Simulation summary

| formula | symmetry | system | theory | remark | result |
|---|---|---|---|---|---|
| cobalt disilicide | Fm$\bar{3}$m | stoichiometric composition | r2SCAN + transition-state theory with r2SCAN vibrations | this method missed its lab check on diffusion in compounds; the vibrations may not be converged with the k-points; a lower path may exist | lg D of Co at 100 °C, mass-transport diffusivity rather than tracer diffusivity, D in cm² s⁻¹ -47.2; lg D of Co at 300 °C, mass-transport diffusivity rather than tracer diffusivity, D in cm² s⁻¹ -31.8; lg D of Co at 400 °C, mass-transport diffusivity rather than tracer diffusivity, D in cm² s⁻¹ -27.4; frequency factor D$_{0}$ for net Co transport (not the tracer value) 0.002 cm²/s |
| 5-atom Rh cluster on TiN(111) terminated by a complete O layer at the positions of the next N layer | - | most favorable stacked or standing-up configuration | r2SCAN+rVV10 | an idealized termination | d$_{min}$(Rh-Rh) in the cluster 2.43 Å; distance to the nearest surface O atom 2.09 Å; net Bader charge of the cluster 0.93 e; net spin magnetization of the cluster by Hirshfeld partitioning 1.2 Bohr magnetons; cluster–support adhesion energy, E$_{adh}$ (gas-phase cluster fixed in the adsorbed geometry as reference, positive for binding) 4.22 eV |
| CH$_{2}$C(CH)CH$_{2}$(a) → CH$_{2}$C(C)CH$_{2}$(a) + H(a) on the Si-terminated (112) face of the tetragonal polymorph of MoSi$_{2}$ | - | - | RPBE//rev-vdW-DF2 | not checked against measurements | ΔE$_{r}$ (each adsorbed species calculated separately) -0.22 eV |
| the reaction Rh(hfac)(CO)2(g) + 2 NH3(g) → Rh(s) + CF3CHO(g) + 2 HCN(g) + 3 CO(g) + 1/2 H2(g) + 3 HF(g) | - | hfac: hexafluoroacetylacetonate | rev-vdW-DF2 | this method missed its lab check, putting depositions too far uphill | electronic contribution to the reaction energy 5.38 eV; reaction free energy at 200 °C with each gas at 1 bar -0.09 eV; reaction free energy at 300 °C with each gas at 1 bar -1.09 eV; reaction free energy at 400 °C with each gas at 1 bar -2.10 eV |
| one chlorine atom incorporated on the niobium sublattice of NbSi$_{2}$ at 3.3 Å below the silicon-terminated (10$\bar{1}$2) face | - | Cl shifts off the site during geometry optimization | rev-vdW-DF2 | this method missed its lab check on pure metals; a host atom moved far off its site; metastable, as a structure with a displaced host atom lies lower | ΔE for host + HCl(g) → host with Cl replacing one Nb + ½ H$_{2}$(g) + Nb(s) 4.95 eV; energy change on moving the impurity to this site from an equivalent site 4.1 Å below the surface -0.42 eV |
| the reaction Al(CH3CH(CH2)CH3)3* → Al(CH3CH(CH2)CH3)2* + CH3CH(CH2)CH3* on Al-terminated RuAl(100) | - | - | harmonic transition-state theory on rev-vdW-DF2 | this method missed its lab check on barriers | log10 k$_{fwd}$ (s⁻¹) at 200 °C 7.6; log10 k$_{fwd}$ (s⁻¹) at 300 °C 8.7; log10 k$_{fwd}$ (s⁻¹) at 400 °C 9.4; log10 of the site-normalized backward rate constant in s⁻¹ at unit coverages, 300 °C 6.9; log10 of the reactive sticking coefficient at 300 °C 0.0 |
| unmodified β-Ga$_{2}$O$_{3}$(010) surface | - | reaction Ga(acac)3* + 3 H* (on O) → Ga vacancy holding 3 H + Ga(acac)3(g) at a top Ga atom (originally bonded to 3 O), in-plane supercell area: 1.37 nm2 | HSE06-D3(BJ)//r2SCAN+rVV10 | not checked against measurements; crowded by its periodic images; the surface is metastable, as it has a lower form | etch product desorption energy 4.37 eV |
| a-Si$_{3}$N$_{4}$ surface at coverages of 4.3 nm⁻² for NH$_{2}$ and 4.3 nm⁻² for NH | - | etch step (*N)3Si(NH2) + HF(g) + H2O(g) → (*N)2SiF(NH2) + *NH + H2O(g) (HF breaking the Si-N back bond, with H2O as the proton's relay), at the silicon atom originally bound to nitrogen at 1.73, 1.73, 1.79 and 1.79 Å, with the 1.79 Å bond being cleaved, 1.16 nm² slab model | RPBE//r2SCAN+rVV10 | not checked against measurements; one patch of a glass that a learned potential made; one site of one small amorphous model; the surface is metastable, as it has a lower form | combined adsorption energy E$_{ads}$ of both molecules in the pre-reaction complex (negative if favourable) -1.02 eV; rxn energy (sep. reactants → sep. products, best site found) -1.66 eV |
| N$_{2}$ on the (0001) surface of cobalt | - | - | optB88-vdW//rev-vdW-DF2 | the same calculation in rev-vdW-DF2 missed its lab check | E$_{ads}$ (negative if bound) -0.57 eV; formation energy with NH$_{3}$(g) and H$_{2}$(g) as reference states 0.97 eV |
| surface step CH$_{2}$C* + O* → CHC* + OH* on the (211) face of iridium | - | - | RPBE//rev-vdW-DF2 | not checked against measurements | ΔE$_{r}$ (each adsorbed species calculated separately) -0.11 eV |
| W(110)/a-Al$_{2}$O$_{3}$/W(110) stack with 6.2 extra O atoms per nm² | - | added O atom (bonded to 6 W at 1.95 to 2.63 Å; 3.3 Å into the electrode from the electrode's outer plane) at interstitial O (3.3 Å into the electrode from the electrode's outer plane) in a stack | PBEsol ΔSCF on r2SCAN geometries | atoms' shifts narrowly missed their lab check; one small model of the interface; the stack has a lower, rebuilt form | O 1s BE (vs. E$_{F}$, calibrated to one measured line) 532.40 eV |
| wurtzite AlN with C on 4.17% of the anion sites and O on 4.17% of the anion sites | - | stress-free, Al48C2N44O2 cell | DFT (r2SCAN) | the same calculation in HSE06 missed its lab check | theoretical band-gap energy (counting any defect levels) 4.10 eV |
| AlH(CH$_{3}$)$_{2}$* → Al(CH$_{3}$)$_{2}$* + H* on Al/Ir-terminated IrAl(110) | - | - | optB88-vdW//rev-vdW-DF2 | the same calculation in rev-vdW-DF2 missed its lab check; a bond is so stretched that an adsorbate may be little more than its pieces; it probably has a faster way to split | activation barrier relative to the adsorbed reactant 0.33 eV |
| vapor-phase elimination of atomic Br from SnCl$_{3}$Br to give SnCl$_{3}$ | - | - | r2SCAN-D4//ωB97X-D3(BJ) | not checked against measurements | D_0 2.97 eV |
| the reaction Mo(PhEt)2* → Mo(PhEt)* + PhEt* on Mo(110) | - | PhEt: ethylbenzene | r2SCAN+rVV10//rev-vdW-DF2 | this method puts whole depositions too far uphill | ΔE$_{r}$ (each adsorbed species calculated separately) -3.56 eV |
| α-cristobalite SiO$_{2}$(101) (4.9 single silanols/nm²) | - | ordered monolayer of the aminosilane C15H36N2Si (O-H* + R-SiMe2(NMe2) → O-SiMe2R* + HNMe2, R = 11-aminoundecyl), 2-molecule cell, 2.45 molecules/nm² | BEEF-vdW on rev-vdW-DF2 geometries | not checked against measurements | energy change per molecule on reaction of the gas with the uncoated surface (negative if energy is released) -1.61 eV |
| sulfur–chromium neutral-atom pair in isolation | - | lowest-energy electronic solution found, vs. two non-interacting atoms | scalar-relativistic ωB97M-V | not checked against measurements | interaction energy at a separation of 0.5 Å 803.7 eV; interaction energy at a separation of 0.6 Å 473.7 eV; interaction energy at a separation of 0.7 Å 290.3 eV; interaction energy at a separation of 0.8 Å 173.9 eV; interaction energy at a separation of 0.9 Å 104.0 eV; interaction energy at a separation of 1 Å 63.84 eV |
| gaseous SnH3(vinyl)⁻ | - | doublet, anion of: trihydrido(vinyl)tin | ωB97X-D3(BJ) | the ion is at best metastable | energy of zero-point vibrations 1.558 eV |
| amorphous TiO2 with 4.1 OH per nm² | - | reaction O-H* + HfCpCl3 → O-HfCl3* + CpH (HfCpCl3 = trichloro(cyclopentadienyl)hafnium), 1.46 nm² cell, gas at 10 Pa | transition-state theory on optB88-vdW//r2SCAN+rVV10 | r2SCAN+rVV10 missed its lab check on sticking probabilities; one patch of a glass that a learned potential made; with estimated vibrations | log10 of the first-order rate constant for reaction of the adsorbed species, in s⁻¹, at 250 °C 3.5 |
| O vacancy with added F near the interface of HfO2/SiO2 on Si0.75Ge0.25(001) strained to Si | - | in a-SiO$_{2}$, 0.1 Å from Si$_{0.75}$Ge$_{0.25}$/SiO$_{2}$ interface 1 at the top Si$_{0.75}$Ge$_{0.25}$(001) surface | hybrid DFT (HSE06) | one site in one model; this method missed its lab check | A$_{iso}$(29Si) of the atom with the highest spin population, q = 0 -410.9 MHz |
| amorphous InGaZnO$_{4}$ quenched at 270 K/ps | - | O atom (bonded to 2 In and 1 Ga; 3.51 Å from the defect) at an O vacancy (charge 0; the missing O was bonded to 2 In and 2 Zn; nearest metals Zn at 1.7 Å, In at 1.9 Å, In at 2.1 Å, Zn at 2.6 Å and Zn at 3.2 Å) | HSE06 on r2SCAN geometries | such values missed their lab check; a learned potential made the glass | NQCC C_Q for ¹⁷O 5.33 MHz |
| the aqueous reaction Si(OH)(NH2)2(N(SiH3)2) + H3PO4 → Si(OH)(NH2)2(OP(O)(OH)2) + SiH3(NHSiH3) | - | undissociated molecules at 1 mol/L in pure water, no explicit solvent | ωB97M-V/SMD//B3LYP-D4 | checked against only a few measurements | reaction free energy at 25 °C -62.6 kJ mol⁻¹; electronic energy of reaction -65.4 kJ mol⁻¹ |
| gas-phase reaction Ru(C2H5)Cp(CO) + Si(OH)(NH2)3 → RuH(OSi(NH2)3)(C2H5)Cp(CO) | - | second reactant: a molecular model of a silanol on nitride; surface modeled: silicon nitride | ωB97X-D3(BJ) | a species has a lower, rearranged form | Ru Hirshfeld charge (product) 0.45 e |
| tetragonal (P42/nmc) Hf0.5Zr0.5O2 with Ge on 6.25% of the cation sites and uncompensated vacancies on 1.56% of the O sites | - | stress-free, one quasi-random Hf15Zr15Ge2O63 cell | DFT (r2SCAN) | the same calculation in r2SCAN+rVV10 missed its lab check; the tetragonal cell is distorted, and is tetragonal only on average; functionals disagree widely | mean static dielectric constant at fixed strain 52.5; smallest principal component of the clamped static dielectric tensor 20.6; intermediate principal value of the clamped static dielectric tensor 37.7; largest principal low-frequency dielectric constant, clamped (fixed strain) 99.3 |
| 3C-SiC (F-43m) with Sn on 0.926% of the C sites (4.5×10²⁰ cm⁻³) | - | periodic array of neutral dopants, at the undoped r2SCAN lattice, no spin-orbit coupling | TASK on r2SCAN geometries | not checked against measurements | theoretical centre of gravity of the impurity band in the band gap above the top of the valence band 0.83 eV; theoretical E$_{min}$ − E$_{VBM}$ for the impurity band in the gap 0.77 eV; theoretical upper edge of the in-gap impurity band relative to the VBM 0.90 eV; filling fraction of the dopant-induced band in the gap 100 %; Sn-projected weight of the in-gap impurity band 32 %; contribution from the neighbours of Sn to the impurity band in the band gap 19 % |
| Si(100)(2×1)-H (one H atop each dimer atom) with 1.7 Br per nm² substituted for H | - | removal of one surface atom as SiBr(g), in-plane supercell area: 1.18 nm2 | RPBE//r2SCAN+rVV10 | not checked against measurements; an upper bound | energy cost of removal at the easiest site found, with any ligands abstracted from the surface 5.31 eV |
| the product complex of the gas-phase ligand exchange SiF4 + Al(CH3)3 → SiF3CH3 + Al(CH3)2F | - | singlet | ωB97X-D3(BJ) | - | Si–F separation for the bond that undergoes scission in the reaction 2.91 Å; Si–F Mayer BO (bond cleaved in the reaction) 0.05; Al–C separation for the bond that undergoes scission in the reaction 3.89 Å; Al–C Mayer BO (bond cleaved in the reaction) 0.00; r(Si–C) for the bond made in the reaction 1.82 Å; Si–C Mayer BO (bond made in the reaction) 1.20 |
| gas-phase electron-impact dissociative ionization V(SH)$_{2}$ + e⁻ → SH⁺ + V(SH) + 2e⁻ | - | - | B2GP-PLYP-D3(BJ)//ωB97X-D3(BJ) | not checked against measurements | thermochemical threshold E$_{th}$(0 K) 13.81 eV |
| Li$_{5}$In$_{4}$ | P$\bar{3}$m1 | r²SCAN geometry | LAK | - | ρλ along the a axis at constant λ 24.8 ×10⁻¹⁶ Ω m²; product of bulk resistivity and electron mean free path for current along c, with constant mean free path 24.0 ×10⁻¹⁶ Ω m²; ratio λ/⟨σ⟩ of mean free path to direction-averaged conductivity (constant λ) 24.5 ×10⁻¹⁶ Ω m² |
| wurtzite AlN with Sc on 25% of the cation sites | - | stress-free, one quasi-random Al36Sc12N48 cell | r2SCAN+rVV10 | - | crystal volume per cation-sublattice site 22.44 Å3; c/a ratio 1.552; internal parameter u averaged over the cell 0.3910 |
| adsorbed Zr atom on Al/Zr-terminated ZrAl(001) (CrB type) | - | bulk-terminated surface | PBEsol + transition-state theory with r2SCAN vibrations | the same calculation in r2SCAN missed its lab check on pure metals' adatoms; its lowest form is Zr on Al's site plus Al adatom; a lower path may exist; this ideal face wouldn't be stable in equilibrium | log10 of the defect diffusion coefficient in cm²/s at 300 °C perpendicular to [100] -19.1 |
| gallium zinc oxide (amorphous, 5 Ga per 1 Zn) | - | Ga atom (bonded to 4 O at 1.83 to 1.86 Å) (the higher in coupling of 2 such), pristine, quenched model 2 | LAK on r2SCAN geometries | such values missed their lab check; a learned potential made the glass | quadrupole interaction constant C_Q of the ⁷¹Ga nucleus 26.9 MHz |